Crystal  Case  Functional  Remark  Ir 4f7/2 binding energy (referenced to the Fermi level, calibrated to one measured line) [eV]  Ir 4f7/2 core-level shift with respect to the substrate line [eV]
bare Ir(111)  surface Ir atom (bonded to 9 Ir, and to Cl of the adsorbate; 0.1 Å above the adsorbate-free surface's top heavy atom; one of 3 alike) beside intact adsorbed SiCl4, coverage 0.98 per nm²  PBEsol ΔSCF on r²SCAN+rVV10 geometries  its lab check passed, but had no case like this; at best metastable, as a reacted form is lower  60.62  -0.19